Calculated properties

Calculations on oxygen replacing nitrogen (O_{N}) (site 1 of 4) in Ti5Hf2N7 (R-3m) (O doping level: 14.3%) with GGA-PBEsol yield a D(E) averaged from about 0.4 eV below to about 0.4 eV above E_F of 0.388 states/eV per atom.

Calculations on melilite-type CuSr2Si2O7 with r2SCAN meta-GGA yield a VRH shear modulus G of 43.85 GPa, a Young's modulus (Voigt–Reuss–Hill average) of 114.3 GPa, a stiffness matrix element C11 of 169.8 GPa, a stiffness matrix element C12 of 83.83 GPa, a stiffness matrix element C13 of 58.94 GPa and a stiffness matrix element C33 of 138.8 GPa.

Calculations on a neutral yttrium-on-aluminum antisite defect (Y_{Al}) in AlSc2YC (P4/mmm) (relative to the pure elements, supercell of 30 atoms) with r2SCAN+SOC yield a defect formation enthalpy ΔH_f of 3.73 eV.

Calculations on the (100) surface of GaMgSrGe2 (I-4m2) (thickness t = 4.3 Å) with PET-MAD-S 1.6 (machine-learned potential) yield a surface energy γ of 0.80 J/m².

With HSE06 hybrid DFT, we obtain for the (110) surface of Fe5CoPt4 (Pmmm) (4.3 Å film) a D(E) averaged from about 0.2 eV below to about 0.2 eV above E_F of 0.446 states/eV per atom, a spin polarization near E_F of -28.00 % and a largest atomic spin magnetic moment of 3.714 μB.

With HISS, we obtain for the (110) surface of CsPSSe2 (Immm) (thickness t = 17.0 Å) a computed minimum direct band gap of 2.941 eV.

Calculations on the (110) surface of ZnCaBaAs2 (Cmc2_1) (thickness t = 8.4 Å) with HSE06 hybrid DFT yield an E_vac − E_VBM of 3.38 eV.

Calculations on Ba4Mo2S5O3 (C2/m) with HSE06 hybrid DFT (remark: doubtful: it includes the strain energy of another functional's geometry) yield an E_mix (ref. Ba2MoO4 and Ba2MoS4, both I4/mmm) of 21.61 meV per atom.

Calculations on nitrogen replacing oxygen (N_{O}) (site 3 of 3) in Ti2FeKO6 (C2/c) (1 out of 24) with r2SCAN meta-GGA (remark: not the ground state) yield a substitution energy of 4.76 eV.

Calculations on a neutral Nb vacancy in a sheet of PtNb2S6 (27-atom cell, from the pure elements) with WC yield a defect formation enthalpy ΔH_f of 6.62 eV.

With DFT-LDA, we obtain for Hg6CdSeTe2S4 (Cm) (remark: doubtful: it includes the strain energy of another functional's geometry) an E_mix (ref. CdHg6SeTe6 and CdHg6SeS6, both Imm2) of 13.22 meV per atom.

With r2SCAN meta-GGA, we obtain for iron replacing boron (Fe_{B}) (6-fold site) in MgB4 (Pnma) (1 out of 32) a net spin magnetic moment per cell of 1 μB and a largest atomic spin magnetic moment of 0.620 μB.

With GGA-PBEsol, we obtain for RuPuB4 (Cmmm) (remark: not the ground state) a theoretical density of 10.84 g/cm3, a mean NN distance of 1.980 angstrom, a unit-cell parameter a of 7.318 angstrom, a b of 9.371 angstrom, a lattice constant c of 3.470 angstrom and a mean nearest-neighbour (NN) distance of ruthenium for a coordination number of 10 of 2.310 angstrom.

With PBEsol+D3, we obtain for the (110) surface of double perovskite Ba2NaO6I (thickness t = 5.9 Å) (remark: doubtful: it includes the strain energy of another functional's geometry) a surface energy γ of 1.04 J/m².

Calculations on Cd substituting for Ti in TiCoSi (P-62m) (1 in 9) with r2SCAN meta-GGA yield a unit-cell parameter a of 6.002 angstrom, a lattice constant c of 3.712 angstrom, a ⟨d⟩ from the doped site to its 15 NNs of 2.838 angstrom and a change in cell volume per atom of 1.240 %.

With r2SCAN meta-GGA, we obtain for ordered Cd0.5Zn0.5S (Pmm2) a unit-cell parameter a of 3.963 angstrom, a b of 12.11 angstrom and a lattice constant c of 5.589 angstrom.